Simulation summary

Task: estimate the WC result for a nanosheet of Cu2Sb2Se5 (+1% biaxial strain in its plane).
Answer: DOS near E_F (about ±0.2 eV) 0.649 states/eV per atom

Task: estimate the GGA-PBEsol result for ordered PtSn0.5Si0.5 (#31).
Answer: DOS near E_F (about ±0.2 eV) 0.283 states/eV per atom

Q: What does GGA-PBE give for V4ZrN5 (#166) (on the lattice of ZrTi4N5)?
A: The DOS near E_F (about ±0.2 eV) is 0.784 states/eV per atom.

Q: What does r²SCAN give for Fe2OSeI2 (P4mm)?
A: The DOS near E_F (about ±0.2 eV) is 0.603 states/eV per atom, the spin polarisation of the electronic states near the Fermi level is 47.95 % and the largest on-site spin moment is 2.899 μB.